Computed values

formula; case; theory; remark; (+/0) CTL below the CBM [eV]; (+/0) CTL above the VBM [eV]
N on O's site in amorphous InGaZnO4; at an O site originally bonded to Ga at 1.89 Å, Zn at 1.95 Å, In at 2.12 Å; HISS; "a learned potential made the glass; not checked against measurements, and a related check on crystals missed; a single hole may be bound too weakly; one site in one model; includes a lasting rearrangement of the glass"; 1.57; 1.72